Formula	Case	Functional	Remark	Result
clean Ru(0001) vs. a-Si₃N₄ bearing 4.3 NH₂/nm² and 4.3 NH/nm²	initial uptake of bis(ethylcyclopentadienyl)ruthenium after the inhibitor butylamine (100 Pa; a layer with a one-molecule gap in each cell wherever it stays), precursor at 10 Pa	transition-state theory on optB88-vdW//r2SCAN+rVV10 (no better than guessing on published processes)	r2SCAN+rVV10 missed its lab check on sticking probabilities; first steps on ideal surfaces, not a film's selectivity; one patch of a glass that a learned potential made; the limits are for a further step that takes 1 s or no time; the slab has a lower form; this approach missed its lab check on selectivity; uptake on Ru(0001) may be too high; uptake on Si3N4 is rough	lower bound on the orders of magnitude by which uptake is faster on Ru(0001) than on Si₃N₄ at 150 °C 0.0; upper limit of log10 of the uptake rate on Ru(0001) over that on Si₃N₄ at 150 °C 20.6
In-Zn-O in the amorphous phase (In:Zn at. ratio 5:1)	O atom (bonded to 4 In at 2.06 to 2.24 Å), defect-free, quenched sample 2	LAK on r2SCAN geometries	such values missed their lab check; a learned potential made the glass	¹⁷O quadrupolar coupling constant C_Q 2.05 MHz
amorphous InGaZnO₄ (a-InGaZnO₄)	O atom (neighbours Ga at 1.84 Å (which has 5 O), In at 2.09 Å (5 O), In at 2.13 Å (6 O); 2.51 Å from the defect) at interstitial H (charge -1; as H on metal; nearest metals Ga at 1.8 Å, In at 2.0 Å, Ga at 2.9 Å, In at 2.9 Å and In at 3.0 Å)	r2SCAN	such values missed their lab check; a learned potential made the glass; usually not the lowest form at this charge	¹⁷O quadrupolar coupling constant C_Q 3.07 MHz; asymmetry ηQ of the quadrupole coupling tensor 0.81
amorphous In-Ga-Zn oxide (In:Ga:Zn = 1:2:1)	O atom (bonded to 2 Ga and 1 Zn; 3.70 Å from the defect) at interstitial H (charge -1; as H on metal; nearest metals In at 1.8 Å, In at 2.6 Å, In at 3.2 Å, In at 3.4 Å and Ga at 3.4 Å)	HSE06 on r2SCAN geometries	such values missed their lab check; a learned potential made the glass; usually not the lowest form at this charge; the sign means little, as η is near 1	¹⁷O quadrupolar coupling constant C_Q -5.31 MHz
a-InGaZnO (In:Ga:Zn = 4:2:3)	In atom (with a share of the trapped electrons; neighbours O at 2.13, 2.23, 2.25 and 2.27 Å; nearest metal Zn at 2.78 Å; 1.54 Å from the defect) at an O vacancy holding one H (charge -1; as H on metal; the missing O was bonded to 2 In and 2 Ga; nearest metals In at 1.5 Å, Zn at 1.7 Å, In at 2.3 Å, Ga at 2.8 Å and Ga at 3.7 Å)	HSE06 ΔSCF on r2SCAN geometries	not checked against measurements; a learned potential made the glass; metals trap two of the electrons, and in HSE06 such forms are almost never as stable as charge +1; without the cell's charged background, about 0.2 eV higher per unit of positive charge	indium 3d core-level binding energy minus its mean value in the film without defects 0.07 eV
gas-phase dissociative ionization e⁻ + InMe2(acac) → InMe2 + acac⁺ (rearranged) + 2 e⁻	acac: acetylacetonato	PBE0-D3(BJ)//ωB97X-D3(BJ)	not checked against measurements	thermodynamic energy threshold E_thr at 0 K 12.35 eV
free-standing HfO₂ slab (parent phase: polar orthorhombic Pca21, orientation: (011), cation layers: 8)	polar axis c, with 3 HF taken up on each face per 37 Å² cell	r2SCAN+rVV10	not checked against measurements	average M–(μ_2-OH) bond length at the P− surface 2.13 Å; mean net charge from Bader analysis of OH with 2 cation neighbours on the polarisation's negative face -0.66 e; average length of the bond from H₂O to its 1 coordinating metal ion at the negative polar termination 2.26 Å; average Bader charge of H₂O coordinated to 1 cation on the negatively polarized surface 0.07 e
gas-phase dissociative ionization e⁻ + NtBu → (CH3)2CN⁺ (rearranged) + CH3 + 2 e⁻	parent molecule: tert-butylnitrene	PBE0-D3(BJ)//ωB97X-D3(BJ)	not checked against measurements	thermodynamic energy threshold E_thr at 0 K 7.09 eV
an extra Al atom in borophosphosilicate glass with three B and two P to 14 Si	Fermi level at mid-gap	r2SCAN+rVV10 on r2SCAN geometries	not checked against measurements; the glass is a bond-switching model	minimum-energy charge state q 1 e
reaction [In(OH)₃–NH₂]⁻(aq) + OH⁻(aq) (In–N cleavage, cluster model of InN in base)	3 further explicit waters, etchant at 1 mol/L, hydrolysis	LC-ωPBE-D3(BJ)/SMD//B3LYP-D4	this method missed its lab check; continuum solvation is poor at so high a charge; the metal has fewer neighbors than in many solids, so may react far more easily than its film; the metal may hold too few waters; ωB97M-V's barriers on metals are below measured ones	overall free-energy barrier ΔG‡ (25 °C, largest climb from the reactants or any earlier minimum) 22.5 kJ mol⁻¹; log10 of the Eyring rate constant per bond (s⁻¹) at 25 °C and 1 M etchant 8.9
5-atom Pt cluster on bare Ta-terminated θ-TaN(0001)	lowest heaped or upright form	PBEsol	-	minimum intra-cluster Pt-Pt bond length 2.58 Å; shortest bond length to surface Ta 2.52 Å; total Bader charge of the cluster -3.44 e; net spin magnetization of the cluster by Hirshfeld partitioning 0.0 μ_B; metal–support adhesion energy of the whole cluster, with the free cluster held in its adsorbed shape (positive if bound) 22.82 eV
low quartz (silica)	Na in an interstitial position (Naᵢ), charge 0, spin 1/2, about C1 symmetry, nucleus: O with 2 Si at 1.60 to 1.71 Å and 1 Na at 2.34 Å, 1.71 Å from the atom with the most spin	HSE06	this charge is never the stable one	Np↑ − Np↓ in the atom's PAW sphere 0.010 electrons
gaseous V2F6O2 in the saturated vapor over solid VOF3	layered structure, space group P21/c, 4 formula units per primitive cell	rev-vdW-DF2	this method missed its lab check on differences between like compounds; melting and decomposition are ignored; the volume may be wrong, to judge by measurements; this functional's sublimation energies depend on the pseudopotentials	vapor mole fraction yi at P_sat = 1 Torr 8.7e-11
gaseous Te(SMe)2⁺	doublet, cation of: bis(methanethiolato)tellurium	ωB97X-D3(BJ)	-	Hirshfeld atomic charge of Te 0.52 e; Hirshfeld charge on each methanethiolato ligand 0.24 e; Hirshfeld ρs(Te) 0.58; Hirshfeld spin population on each methanethiolato ligand 0.22
wurtzite GaN	(0001) film at +3% biaxial strain, single domain	r2SCAN+rVV10	not checked against measurements	piezoelectric stress coefficient e33 1.14 C/m²; piezoelectric stress coefficient e31 -0.16 C/m²; piezoelectric stress coefficient e15 -0.15 C/m²; effective piezoelectric stress coefficient e31,f of a clamped film -0.44 C/m²
Si₀.₅Ge₀.₅(100)(2×1) with one F per dimer atom	etch step (*Ge)SiF3 + *Ge-F → *Ge + *Ge + SiF4(g) (SiF4 leaving, with a neighbour's F; once the site has reacted with 2 F2), at a site where one Si atom starts bonded to F at 1.56, F at 1.59, F at 1.59, Ge at 2.36 Å, 1.22 nm² cell	HSE06-D3(BJ)//r2SCAN+rVV10	r2SCAN+rVV10 missed its lab check on barriers; one random arrangement of the alloy	activation energy 0.64 eV; reverse reaction barrier with the products still adsorbed 1.36 eV
wurtzite AlN with Li on 2.08% of the cation sites and Hf on 4.17% of the cation sites	stress-free, one quasi-random Al45Hf2LiN48 cell	HSE06	the same calculation in r2SCAN+rVV10 missed its lab check	ε∞,⊥ 4.25; high-frequency dielectric constant parallel to the c axis 4.45
In-Zn-O in the amorphous phase (In:Zn at. ratio 1:1)	O atom (bonded to 4 In; 3.31 Å from the defect) at interstitial H (charge -1; as a hydroxyl; nearest metals Zn at 2.7 Å, In at 2.7 Å, In at 2.8 Å, Zn at 2.8 Å and In at 3.0 Å)	r2SCAN	such values missed their lab check; a learned potential made the glass; it may ionize in a larger cell; metals trap two of the electrons, and in HSE06 such forms are almost never as stable as charge +1; includes a lasting rearrangement of the glass	¹⁷O quadrupolar coupling constant C_Q 1.84 MHz; asymmetry ηQ of the quadrupole coupling tensor 0.28
CH₃N(CH)CH₂/Cu(111) adsorption system	-	r2SCAN+rVV10//rev-vdW-DF2	the same calculation in rev-vdW-DF2 missed its lab check	formation energy w.r.t. CH₄(g) + NH₃(g) + H₂(g) 4.43 eV
added aluminum atom in amorphous SiO₂ of normal density made by bond switching	charge 0, mean over cells	r2SCAN	the glass is a bond-switching model	atoms-in-molecules charge of Al in the pre-migration state 2.51 e; net spin moment at the start of migration 1 μ_B; NN distance of Al (initial state, IS, of the migration path) 1.71 Å; lattice strain energy of the amorphous network before the migration jump 10.99 eV
Al(CH₃)₃Br* decomposition to Al(CH₃)₂Br* + CH₃* on an Al-terminated γ-TiAl(110) slab	-	harmonic transition-state theory on r2SCAN+rVV10//rev-vdW-DF2	the same calculation in rev-vdW-DF2 missed its lab check on barriers; the slab's lower magnetic state isn't used	log10(kf/s⁻¹) at 200 °C 4.8; log10(kf/s⁻¹) at 300 °C 6.0; log10(kf/s⁻¹) at 400 °C 6.8; log10(k_rev/s⁻¹) at 300 °C, per site at unit coverages 1.1
the reaction CH2CCHC* → CHCCHC* + H* on Ru(10-15)	-	harmonic transition-state theory on r2SCAN+rVV10//rev-vdW-DF2	the same calculation in rev-vdW-DF2 missed its lab check on barriers	log10(kf/s⁻¹) at 200 °C 5.7; log10(kf/s⁻¹) at 300 °C 7.0; log10(kf/s⁻¹) at 400 °C 7.9; log10(k_rev/s⁻¹) at 300 °C, per site at unit coverages 5.0
otherwise H-passivated (110) surface of Si	band of the wag of SiH2 bonded to Cl and Si (one mode per cell) at the reacting site after the step SiH2Cl2(g) → SiH2Cl* + Cl* (at two bonded surface atoms (bare Si and bare Si)), 1.3 nm² cell	PBEsol	not checked against measurements; the product may have lower forms	IR intensity per cell with the field normal to the surface 86 km/mol
scandium trialuminide (Al₃Sc)	(223) facet, L12 structure, unreconstructed, vicinal to (111), second lowest-energy edge termination in PBEsol at midway chemical potentials, whose least coordinated atom is Al with 7 neighbours, with 0.33 fewer Sc atoms per period than the crystal and its terraces would have	PBEsol	not checked against measurements	vacuum work function 4.19 eV